Relaxed structures from a DFT study of Sn substituting for Si at the (011) twin boundary in MnP-type NiSi

They can include metastable forms and reference structures, such as a clean host or a free molecule. Learned potentials proposed many of the starting structures, and made any amorphous part.

A periodic cell (Ni80Si79Sn), relaxed in r2SCAN with the first 24 atoms held:
160
Lattice="5.111 6.4961 0 -5.111 6.4961 0 0 0 28.746" pbc="T T T"
Ni 1.278 2.086 0
Ni -1.278 2.733 0
Ni -1.278 5.334 0
Ni 3.833 5.334 0
Ni -3.833 5.981 0
Ni 1.278 5.981 0
Ni 1.278 8.582 0
Ni -1.278 9.229 0
Si -0.401 0.762 0.951
Si 0.401 4.01 0.951
Si -0.401 7.258 0.951
Si 0.401 10.507 0.951
Si -2.846 5.54 1.96
Si 2.265 5.54 1.96
Si -2.265 8.788 1.96
Si 2.846 8.788 1.96
Si -0.291 2.292 26.787
Si 0.291 5.54 26.787
Si -0.291 8.788 26.787
Si 0.291 12.036 26.787
Si -2.956 4.011 27.796
Si 2.155 4.01 27.796
Si -2.155 7.258 27.796
Si 2.956 7.258 27.796
Ni -1.218 4.211 2.675
Ni -3.894 7.46 2.676
Ni 1.217 7.46 2.678
Ni -1.219 10.708 2.676
Ni 1.316 3.663 3.064
Ni -1.317 6.91 3.063
Ni 3.793 6.91 3.064
Ni 1.314 10.158 3.064
Si -0.346 2.343 3.828
Si 0.343 5.591 3.828
Si -0.349 8.839 3.829
Si 0.343 12.088 3.826
Si -2.187 3.98 4.775
Si 2.924 3.985 4.776
Si -2.926 7.232 4.775
Si 2.183 7.232 4.779
Ni 1.242 2.689 5.571
Ni -1.244 5.93 5.567
Ni 3.866 5.93 5.568
Ni 1.234 9.183 5.568
Ni -1.32 2.097 5.901
Ni -3.797 5.342 5.9
Ni 1.311 5.345 5.906
Ni -1.324 8.598 5.907
Si 0.367 0.8 6.666
Si -0.365 4.039 6.681
Si 0.35 7.294 6.672
Si -0.37 10.541 6.689
Si -2.191 5.663 7.638
Si 2.903 5.671 7.642
Si -2.917 8.933 7.649
Si 2.182 8.903 7.638
Ni 1.225 4.362 8.433
Ni -1.25 7.617 8.425
Ni 3.877 7.628 8.388
Ni 1.249 10.851 8.404
Ni -3.773 7.043 8.737
Ni 1.293 7.026 8.736
Ni -1.325 3.764 8.754
Ni -1.318 10.282 8.776
Si -0.323 12.247 9.446
Si -0.417 5.721 9.531
Si 0.353 2.464 9.58
Si 0.365 8.972 9.561
Si -2.914 4.102 10.509
Si 2.169 4.07 10.515
Si 2.89 7.34 10.466
Si -2.226 7.372 10.518
Ni 1.168 6.03 11.153
Ni -1.271 2.754 11.293
Ni -3.867 6.035 11.293
Ni -1.241 9.287 11.296
Ni 3.844 5.429 11.413
Ni 1.317 2.231 11.703
Ni -1.361 5.489 11.663
Ni 1.333 8.729 11.658
Si -0.317 0.852 12.406
Si 0.212 4.109 12.427
Si -0.304 7.412 12.391
Si 0.259 10.647 12.434
Sn 2.272 5.732 13.347
Si -2.962 5.71 13.416
Si 2.942 8.95 13.444
Si -2.132 8.98 13.456
Ni 1.245 3.68 14.418
Ni -1.284 4.388 14.379
Ni -1.274 6.992 14.368
Ni -3.806 7.622 14.386
Ni 1.288 10.261 14.387
Ni 3.942 7.09 14.487
Ni 1.288 7.691 14.548
Ni -1.223 10.811 14.644
Si -0.395 2.499 15.402
Si 0.351 5.705 15.384
Si -0.375 8.904 15.397
Si 0.446 12.215 15.38
Si -2.27 7.408 16.347
Si -2.837 4.162 16.366
Si 2.24 4.194 16.376
Si 2.872 7.443 16.404
Ni 1.233 2.266 17.108
Ni -1.226 5.494 17.136
Ni 3.905 5.506 17.1
Ni 1.227 8.741 17.133
Ni -1.309 2.82 17.515
Ni -3.776 6.054 17.495
Ni 1.313 6.062 17.48
Ni -1.314 9.308 17.471
Si -0.334 0.876 18.255
Si 0.362 4.132 18.265
Si -0.359 7.377 18.253
Si 0.355 10.62 18.252
Si -2.186 5.737 19.22
Si 2.927 5.736 19.192
Si -2.914 8.984 19.2
Si 2.192 8.986 19.22
Ni -1.234 3.79 20.003
Ni -3.867 7.036 20.001
Ni 1.245 7.035 19.992
Ni -1.237 10.286 19.992
Ni 1.325 4.373 20.342
Ni -1.315 7.625 20.337
Ni 3.8 7.62 20.334
Ni 1.318 10.872 20.337
Si 0.368 2.426 21.104
Si -0.357 5.677 21.108
Si 0.363 8.924 21.103
Si -0.362 12.17 21.102
Si 2.926 4.048 22.071
Si -2.188 4.05 22.074
Si -2.914 7.297 22.074
Si 2.194 7.297 22.068
Ni -1.235 2.101 22.841
Ni -3.87 5.35 22.842
Ni 1.243 5.35 22.843
Ni -1.235 8.597 22.845
Ni 1.318 2.69 23.178
Ni -1.311 5.936 23.182
Ni 3.799 5.937 23.176
Ni 1.316 9.184 23.177
Si 0.372 0.74 23.97
Si -0.367 3.986 23.972
Si 0.373 7.235 23.972
Si -0.368 10.484 23.971
Si -2.901 5.592 24.919
Si 2.211 5.592 24.919
Si -2.208 8.84 24.919
Si 2.902 8.84 24.917
Ni 1.241 3.663 25.683
Ni -1.238 6.911 25.683
Ni 3.873 6.912 25.683
Ni 1.24 10.159 25.683
Ni -1.337 4.212 26.07
Ni -3.773 7.46 26.071
Ni 1.339 7.46 26.072
Ni -1.337 10.708 26.071

A periodic cell (Ni80Si79Sn), relaxed in r2SCAN with the first 24 atoms held:
160
Lattice="5.111 6.4961 0 -5.111 6.4961 0 0 0 28.746" pbc="T T T"
Ni 1.278 2.086 0
Ni -1.278 2.733 0
Ni -1.278 5.334 0
Ni 3.833 5.334 0
Ni -3.833 5.981 0
Ni 1.278 5.981 0
Ni 1.278 8.582 0
Ni -1.278 9.229 0
Si -0.401 0.762 0.951
Si 0.401 4.01 0.951
Si -0.401 7.258 0.951
Si 0.401 10.507 0.951
Si -2.846 5.54 1.96
Si 2.265 5.54 1.96
Si -2.265 8.788 1.96
Si 2.846 8.788 1.96
Si -0.291 2.292 26.787
Si 0.291 5.54 26.787
Si -0.291 8.788 26.787
Si 0.291 12.036 26.787
Si -2.956 4.011 27.796
Si 2.155 4.01 27.796
Si -2.155 7.258 27.796
Si 2.956 7.258 27.796
Ni -1.219 4.21 2.679
Ni -3.895 7.458 2.677
Ni 1.218 7.457 2.678
Ni -1.219 10.706 2.676
Ni 1.314 3.661 3.064
Ni -1.318 6.909 3.066
Ni 3.793 6.908 3.064
Ni 1.315 10.157 3.064
Si -0.349 2.34 3.828
Si 0.343 5.589 3.83
Si -0.346 8.837 3.826
Si 0.341 12.084 3.829
Si -2.188 3.977 4.778
Si 2.921 3.975 4.777
Si -2.932 7.221 4.777
Si 2.185 7.223 4.777
Ni 1.233 2.675 5.566
Ni -1.248 5.923 5.573
Ni 3.865 5.923 5.575
Ni 1.239 9.175 5.57
Ni -1.322 2.09 5.907
Ni -3.802 5.334 5.905
Ni 1.313 5.333 5.905
Ni -1.323 8.583 5.895
Si 0.354 0.788 6.679
Si -0.367 4.034 6.686
Si 0.365 7.285 6.662
Si -0.371 10.526 6.676
Si -2.209 5.649 7.645
Si -2.93 8.906 7.638
Si 2.188 8.9 7.648
Si 2.916 5.648 7.65
Ni 1.233 4.353 8.425
Ni -1.242 7.605 8.371
Ni 3.863 7.593 8.424
Ni 1.223 10.839 8.413
Ni 1.311 7.011 8.741
Ni -1.329 3.768 8.76
Ni -3.814 7.016 8.751
Ni -1.318 10.253 8.755
Si 0.356 2.47 9.549
Si -0.365 5.729 9.525
Si 0.35 8.945 9.56
Si -0.37 12.194 9.567
Si -2.206 7.379 10.442
Si -2.944 4.093 10.496
Si 2.225 4.096 10.498
Si 2.882 7.302 10.493
Ni -1.329 2.699 11.211
Ni -3.886 6.022 11.286
Ni 1.249 6.056 11.287
Ni -1.234 9.289 11.301
Ni -1.43 5.573 11.529
Ni 1.381 2.128 11.585
Ni 3.77 5.463 11.678
Ni 1.311 8.727 11.669
Si -0.302 0.897 12.386
Si -0.314 7.396 12.399
Si 0.302 10.654 12.421
Sn 0.174 4.1 12.541
Si -2.912 5.683 13.418
Si -2.163 8.954 13.418
Si 2.931 8.962 13.431
Si 2.203 5.716 13.469
Ni -3.817 7.618 14.339
Ni -1.273 6.982 14.391
Ni 3.856 7.006 14.386
Ni 1.277 7.623 14.393
Ni 1.271 10.24 14.397
Ni -1.244 10.876 14.373
Ni 1.365 3.705 14.586
Ni -1.34 4.359 14.646
Si -0.395 8.953 15.348
Si 0.408 12.218 15.334
Si -0.373 2.414 15.365
Si 0.412 5.714 15.386
Si -2.264 7.445 16.344
Si -2.901 4.197 16.404
Si 2.848 7.438 16.35
Si 2.302 4.231 16.462
Ni 1.238 2.296 17.09
Ni -1.226 5.519 17.099
Ni 3.925 5.544 17.127
Ni 1.22 8.757 17.111
Ni -1.312 2.837 17.458
Ni -3.794 6.085 17.467
Ni 1.33 6.093 17.502
Ni -1.294 9.314 17.483
Si -0.332 0.925 18.246
Si 0.348 4.157 18.258
Si -0.355 7.38 18.251
Si 0.358 10.642 18.257
Si -2.192 5.751 19.194
Si 2.937 5.762 19.212
Si -2.916 9.004 19.193
Si 2.198 8.999 19.196
Ni -1.237 3.806 19.99
Ni -3.866 7.054 19.99
Ni 1.246 7.053 19.993
Ni -1.234 10.302 19.995
Ni 1.322 4.39 20.337
Ni -1.316 7.638 20.327
Ni 3.802 7.644 20.329
Ni 1.323 10.883 20.336
Si 0.369 2.443 21.098
Si -0.361 5.692 21.099
Si 0.366 8.935 21.101
Si -0.355 12.19 21.104
Si -2.187 4.059 22.069
Si 2.927 4.062 22.07
Si -2.916 7.307 22.067
Si 2.198 7.308 22.067
Ni -1.234 2.111 22.839
Ni -3.869 5.359 22.84
Ni 1.242 5.36 22.839
Ni -1.235 8.607 22.838
Ni 1.318 2.7 23.173
Ni -1.312 5.946 23.175
Ni 3.8 5.946 23.178
Ni 1.318 9.193 23.176
Si 0.373 0.749 23.97
Si -0.368 3.996 23.97
Si 0.373 7.244 23.969
Si -0.367 10.491 23.97
Si -2.899 5.595 24.917
Si 2.211 5.595 24.917
Si -2.208 8.843 24.915
Si 2.904 8.842 24.916
Ni 1.24 3.665 25.682
Ni -1.238 6.914 25.682
Ni 3.873 6.914 25.683
Ni 1.241 10.161 25.683
Ni -1.337 4.213 26.071
Ni -3.772 7.461 26.071
Ni 1.339 7.461 26.07
Ni -1.337 10.709 26.07

A slab (Ni80Si79Sn), relaxed in r2SCAN with the first 24 atoms held:
160
Lattice="5.111 6.4961 0 -5.111 6.4961 0 0 0 40.47" pbc="T T F"
Si -0.293 2.347 19.711
Si 0.298 5.595 19.711
Si -0.293 8.843 19.711
Si 0.298 12.091 19.711
Si -2.95 4.055 20.719
Si 2.161 4.055 20.719
Si -2.156 7.303 20.719
Si 2.955 7.303 20.719
Ni 1.278 2.13 21.662
Ni -1.276 2.772 21.68
Ni -1.273 5.379 21.662
Ni 3.838 5.378 21.662
Ni -3.829 6.02 21.68
Ni 1.282 6.02 21.68
Ni 1.278 8.627 21.662
Ni -1.276 9.268 21.68
Si -0.399 0.802 22.62
Si 0.404 4.05 22.62
Si -0.399 7.298 22.62
Si 0.404 10.546 22.62
Si -2.842 5.568 23.636
Si 2.269 5.568 23.636
Si -2.263 8.816 23.636
Si 2.848 8.816 23.636
Sn 2.082 5.713 5.85
Si -2.936 5.706 6.541
Si 2.933 8.902 6.54
Si -2.169 8.97 6.56
Ni 1.241 3.699 7.347
Ni -1.256 7.005 7.295
Ni 3.832 6.997 7.299
Ni 1.29 10.262 7.275
Ni -1.328 4.379 7.507
Ni -3.757 7.617 7.538
Ni -1.36 10.873 7.527
Ni 1.316 7.671 7.568
Si -0.369 2.421 8.227
Si 0.404 5.69 8.173
Si -0.345 8.972 8.225
Si 0.336 12.182 8.202
Si -2.881 4.215 9.254
Si 2.226 4.227 9.257
Si -2.215 7.46 9.268
Si 2.876 7.455 9.252
Ni 1.234 2.288 10.021
Ni -1.222 5.528 10.014
Ni 3.883 5.532 10.03
Ni 1.233 8.781 10.036
Ni -3.8 6.107 10.338
Ni 1.31 6.105 10.342
Ni -1.305 9.358 10.347
Ni -1.309 2.853 10.357
Si -0.354 0.918 11.128
Si 0.357 4.17 11.13
Si -0.354 7.417 11.125
Si 0.361 10.67 11.128
Si -2.2 5.807 12.08
Si 2.917 5.809 12.094
Si -2.91 9.06 12.088
Si 2.2 9.06 12.097
Ni -1.236 3.867 12.883
Ni -3.868 7.116 12.881
Ni 1.242 7.112 12.875
Ni -1.237 10.361 12.885
Ni 1.318 4.45 13.213
Ni -1.314 7.697 13.203
Ni 3.797 7.701 13.21
Ni 1.319 10.949 13.207
Si 0.366 2.506 13.996
Si -0.361 5.754 13.995
Si 0.365 9.003 13.996
Si -0.361 12.252 13.995
Si -2.195 4.117 14.962
Si 2.918 4.119 14.963
Si -2.911 7.365 14.961
Si 2.198 7.362 14.959
Ni -1.237 2.171 15.737
Ni -3.87 5.421 15.735
Ni 1.24 5.419 15.739
Ni -1.236 8.668 15.736
Ni 1.317 2.753 16.082
Ni -1.312 6 16.083
Ni 3.799 6.001 16.084
Ni 1.316 9.246 16.085
Si 0.369 0.806 16.875
Si -0.365 4.052 16.875
Si 0.369 7.3 16.876
Si -0.363 10.55 16.876
Si -2.904 5.648 17.823
Si 2.208 5.649 17.826
Si -2.203 8.897 17.824
Si 2.908 8.896 17.825
Ni 1.243 3.717 18.6
Ni -1.238 6.965 18.6
Ni 3.874 6.965 18.6
Ni 1.243 10.213 18.601
Ni -1.334 4.271 18.977
Ni -3.773 7.518 18.978
Ni 1.339 7.519 18.978
Ni -1.333 10.767 18.978
Ni -1.215 4.238 24.356
Ni -3.89 7.486 24.356
Ni 1.221 7.486 24.356
Ni -1.215 10.735 24.356
Ni 1.318 3.692 24.744
Ni -1.312 6.94 24.744
Ni 3.799 6.94 24.744
Ni 1.318 10.188 24.743
Si -0.34 2.37 25.517
Si 0.346 5.619 25.517
Si -0.34 8.867 25.517
Si 0.346 12.115 25.517
Si -2.186 4.017 26.466
Si 2.925 4.018 26.466
Si -2.919 7.265 26.466
Si 2.192 7.265 26.466
Ni 1.244 2.714 27.269
Ni -1.238 5.962 27.269
Ni 3.873 5.962 27.269
Ni 1.244 9.21 27.269
Ni -1.315 2.132 27.598
Ni -3.79 5.38 27.598
Ni 1.321 5.38 27.598
Ni -1.315 8.628 27.598
Si 0.357 0.826 28.379
Si -0.351 4.074 28.379
Si 0.357 7.322 28.379
Si -0.351 10.571 28.379
Si -2.192 5.676 29.348
Si 2.919 5.676 29.348
Si -2.913 8.924 29.348
Si 2.198 8.924 29.348
Ni 1.252 4.366 30.134
Ni -1.246 7.614 30.134
Ni 3.865 7.614 30.134
Ni 1.252 10.862 30.134
Ni -1.32 3.786 30.442
Ni -3.785 7.034 30.442
Ni 1.326 7.034 30.442
Ni -1.32 10.282 30.442
Si 0.34 2.474 31.215
Si -0.333 5.722 31.215
Si 0.34 8.97 31.215
Si -0.333 12.218 31.215
Si -2.898 3.957 32.266
Si 2.213 3.957 32.266
Si -2.207 7.205 32.266
Si 2.904 7.205 32.266
Ni -1.206 2.645 32.959
Ni -3.899 5.894 32.959
Ni 1.212 5.894 32.959
Ni -1.206 9.141 32.959
Ni 1.279 2.011 33.195
Ni -1.273 5.259 33.195
Ni 3.838 5.259 33.195
Ni 1.279 8.507 33.195
Si -0.401 0.709 33.97
Si 0.406 3.957 33.97
Si -0.4 7.205 33.97
Si 0.406 10.453 33.97

A slab (Ni80Si79Sn), relaxed in r2SCAN with the first 24 atoms held:
160
Lattice="5.111 6.4961 0 -5.111 6.4961 0 0 0 40.47" pbc="T T F"
Si -0.293 2.347 19.711
Si 0.298 5.595 19.711
Si -0.293 8.843 19.711
Si 0.298 12.091 19.711
Si -2.95 4.055 20.719
Si 2.161 4.055 20.719
Si -2.156 7.303 20.719
Si 2.955 7.303 20.719
Ni 1.278 2.13 21.662
Ni -1.276 2.772 21.68
Ni -1.273 5.379 21.662
Ni 3.838 5.378 21.662
Ni -3.829 6.02 21.68
Ni 1.282 6.02 21.68
Ni 1.278 8.627 21.662
Ni -1.276 9.268 21.68
Si -0.399 0.802 22.62
Si 0.404 4.05 22.62
Si -0.399 7.298 22.62
Si 0.404 10.546 22.62
Si -2.842 5.568 23.636
Si 2.269 5.568 23.636
Si -2.263 8.816 23.636
Si 2.848 8.816 23.636
Si -2.92 5.661 6.577
Si 2.917 8.836 6.595
Si -2.168 8.945 6.638
Ni -1.252 6.949 7.349
Ni 1.294 10.229 7.317
Ni 1.241 3.639 7.399
Ni 3.843 6.956 7.39
Ni -1.318 4.336 7.534
Ni -3.744 7.562 7.562
Ni 1.332 7.652 7.633
Ni -1.345 10.788 7.688
Si 0.488 5.646 8.037
Si -0.353 2.375 8.219
Si -0.324 8.91 8.244
Si 0.354 12.138 8.237
Si -2.871 4.208 9.276
Si 2.176 4.232 9.289
Si -2.226 7.438 9.293
Si 2.876 7.443 9.288
Ni 1.229 2.266 10.046
Ni -1.203 5.521 10.006
Ni 3.869 5.523 10.034
Ni 1.24 8.768 10.064
Ni 1.302 6.102 10.346
Ni -1.314 9.354 10.332
Ni -1.301 2.837 10.354
Ni -3.803 6.092 10.368
Si -0.361 0.903 11.145
Si 0.355 4.166 11.14
Si -0.363 7.412 11.123
Si 0.351 10.657 11.136
Si -2.189 5.795 12.076
Si 2.907 5.796 12.095
Si -2.904 9.051 12.095
Si 2.212 9.052 12.107
Ni -1.232 3.859 12.893
Ni -3.863 7.107 12.886
Ni 1.239 7.111 12.879
Ni -1.237 10.351 12.894
Ni 1.319 4.441 13.222
Ni -1.312 7.685 13.211
Ni 3.795 7.687 13.226
Ni 1.324 10.943 13.209
Si 0.368 2.494 13.999
Si -0.358 5.746 13.998
Si 0.366 8.997 13.996
Si -0.359 12.24 13.995
Si -2.194 4.114 14.969
Si 2.919 4.115 14.97
Si -2.913 7.362 14.965
Si 2.192 7.361 14.965
Ni -1.237 2.166 15.741
Ni -3.871 5.417 15.737
Ni 1.24 5.415 15.744
Ni -1.235 8.664 15.74
Ni 1.317 2.75 16.086
Ni -1.312 5.999 16.084
Ni 3.8 6 16.081
Ni 1.315 9.245 16.085
Si 0.37 0.802 16.877
Si -0.366 4.049 16.878
Si 0.37 7.298 16.878
Si -0.363 10.548 16.878
Si -2.903 5.647 17.824
Si 2.209 5.649 17.826
Si -2.203 8.897 17.826
Si 2.906 8.896 17.826
Ni 1.242 3.717 18.601
Ni -1.237 6.966 18.599
Ni 3.874 6.965 18.6
Ni 1.243 10.213 18.601
Ni -1.334 4.27 18.978
Ni -3.773 7.518 18.979
Ni 1.339 7.518 18.98
Ni -1.334 10.767 18.98
Ni -1.213 4.24 24.353
Ni -3.89 7.486 24.352
Ni 1.221 7.486 24.36
Ni -1.215 10.737 24.358
Ni 1.32 3.693 24.742
Ni -1.312 6.94 24.742
Ni 3.798 6.94 24.744
Ni 1.318 10.188 24.744
Si -0.337 2.371 25.513
Si 0.346 5.618 25.521
Si -0.344 8.869 25.518
Si 0.348 12.116 25.513
Si -2.179 4.017 26.461
Si 2.924 4.022 26.468
Si -2.918 7.268 26.46
Si 2.193 7.268 26.468
Ni 1.244 2.721 27.263
Ni -1.24 5.962 27.265
Ni 3.874 5.96 27.267
Ni 1.243 9.219 27.26
Ni -1.31 2.134 27.591
Ni -3.787 5.378 27.59
Ni 1.316 5.383 27.608
Ni -1.324 8.638 27.604
Si 0.377 0.833 28.356
Si -0.341 4.071 28.396
Si 0.345 7.333 28.364
Si -0.347 10.568 28.39
Si -2.203 5.683 29.34
Si 2.92 5.66 29.343
Si 2.198 8.917 29.331
Si -2.925 8.959 29.362
Ni -1.261 7.636 30.142
Ni 3.884 7.615 30.072
Ni 1.26 10.844 30.132
Ni 1.248 4.381 30.209
Ni -1.33 3.78 30.442
Ni 1.324 7.036 30.398
Ni -3.781 7.051 30.43
Ni -1.305 10.282 30.467
Si -0.4 5.749 31.172
Si -0.31 12.232 31.178
Si 0.299 2.45 31.266
Si 0.359 8.948 31.253
Si 2.941 7.289 32.178
Si 2.203 3.894 32.289
Si -2.895 3.973 32.29
Si -2.237 7.231 32.297
Ni 1.255 5.905 32.723
Ni -1.203 2.685 33.048
Ni -3.928 5.916 32.975
Ni -1.192 9.131 32.974
Ni 3.819 5.262 33.122
Ni -1.271 5.287 33.179
Ni 1.246 2.05 33.277
Ni 1.304 8.495 33.276
Si 0.382 10.473 33.945
Si -0.456 0.715 34.022
Si -0.387 7.173 34.033
Si 0.439 4.101 34.063
Sn 2.167 6.347 35.166
